At the DFT (r2SCAN) level, Be2Si2As3P in C2 (at 600 K) shows a single-grain lattice thermal conductivity κl (a axis, 100 nm grain) of 14 W/m-K, a κL along b in a single 100 nm grain of 13 W/m-K and an intragrain lattice thermal conductivity along c for a grain size of 100 nm of 13 W/m-K. According to r2SCAN+rVV10, ordered Ba0.25Ca0.75Te in No. 194 (evaluated at temperature T = 600 K) has a single-grain lattice thermal conductivity κl (a axis, 100 nm grain) of 1.4 W/m-K, a κL along b in a single 100 nm grain of 1.4 W/m-K and an intragrain lattice thermal conductivity along c for a grain size of 100 nm of 1.3 W/m-K. According to r2SCAN+U, V4O7F5 in No. 1 (evaluated at temperature T = 600 K) has a single-grain lattice thermal conductivity κl (a axis, 100 nm grain) of 2.0 W/m-K, a κL along b in a single 100 nm grain of 2.3 W/m-K and an intragrain lattice thermal conductivity along c for a grain size of 100 nm of 1.9 W/m-K. According to r2SCAN+U, manganese hafnium oxide (MnHfO3) in No. 148 (evaluated at temperature T = 600 K) has a single-grain lattice thermal conductivity κl (a axis, 100 nm grain) of 2.5 W/m-K, a κL along b in a single 100 nm grain of 2.5 W/m-K and an intragrain lattice thermal conductivity along c for a grain size of 100 nm of 2.0 W/m-K. According to r2SCAN+U, LaNiO2(O2) in No. 2 (evaluated at temperature T = 300 K) has a single-grain lattice thermal conductivity κl (a axis, 100 nm grain) of 5.2 W/m-K, a κL along b in a single 100 nm grain of 5.2 W/m-K and an intragrain lattice thermal conductivity along c for a grain size of 100 nm of 3.9 W/m-K. At the r2SCAN+U level, molybdenum fluoride (MoF3) in No. 167 (evaluated at temperature T = 600 K) shows a single-grain lattice thermal conductivity κl (a axis, 100 nm grain) of 3.1 W/m-K, a κL along b in a single 100 nm grain of 3.1 W/m-K and an intragrain lattice thermal conductivity along c for a grain size of 100 nm of 5.1 W/m-K. At the DFT (r2SCAN) level, indium niobium oxide (InNbO4) in No. 30 (evaluated at temperature T = 300 K) shows a single-grain lattice thermal conductivity κl (a axis, 100 nm grain) of 6.5 W/m-K, a κL along b in a single 100 nm grain of 5.8 W/m-K and an intragrain lattice thermal conductivity along c for a grain size of 100 nm of 4.3 W/m-K. According to DFT (r2SCAN), AlSiP3 in No. 62 (evaluated at temperature T = 300 K) has a single-grain lattice thermal conductivity κl (a axis, 100 nm grain) of 7.0 W/m-K, a κL along b in a single 100 nm grain of 7.2 W/m-K and an intragrain lattice thermal conductivity along c for a grain size of 100 nm of 5.6 W/m-K.